First-principles data

formula	space group	functional	result
(10-12) trigonal BaMgO2 surface	P3121, #152	DFT (r2SCAN)	surface formation energy 1.10 J m⁻²
monoclinic AgBSe2	C2, #5	r²SCAN+rVV10	net magnetization 0.00 μB/atom
trigonal magnesium orthostannate	P-3m1, #164	DFT (r2SCAN)	heat of formation -2.28 eV atom⁻¹
hexagonal LaSiO3F	P-62c, #190	DFT (r2SCAN)	modulus of rigidity 47 GPa; Young modulus 124 GPa